Simulation summary

HSE predicts that GaO4Rb2Sc in P2/m, monoclinic (remark: without LO-TO splitting) has a highest optical phonon frequency at Γ of 560 1/cm.

GGA-PBEsol gives Br8CaSr3 in I4/mmm, tetragonal a compression modulus of 33 GPa.

GFN1-xTB (tight binding) gives AlInP2 in I-42d, tetragonal (-1.5% biaxial strain in the (001) plane) a minimum optical phonon frequency ω_min at the Γ point (imaginary modes negative) of 68.07 1/cm.

r2SCAN+rVV10 predicts that LiInSe2 (lithium indium selenide) in R-3m, rhombohedral has a volume per atom of 21.4 Å³ per atom.

Measurements on KAlO2 (Pbca) find a formation enthalpy of -1141 kJ/mol (298 K). r²SCAN predicts that KAlO2 (potassium aluminate) in P-3m1, trigonal has an E_f of -2.60 eV/atom.

PET-OMat-S (machine-learned potential) predicts that Ti2VC2 in R-3m (remark: without LO-TO splitting) has a highest optical phonon frequency at Γ of 652 1/cm.

r²SCAN predicts that AlMoN2 in P3m1, trigonal has a volume per atom of 11.1 Å³ per atom.

HSE gives Ga5P2As2Sb in Imm2 a computed energy band gap of 1.22 eV.